Within r2SCAN+rVV10, In₅P₃Te₃ (#7) is found to have a bulk modulus K of 46 GPa.
Within LDA, a (112)-oriented ZrMoSi surface (#62) is found to have a surface energy per unit area of 2.61 J/m2.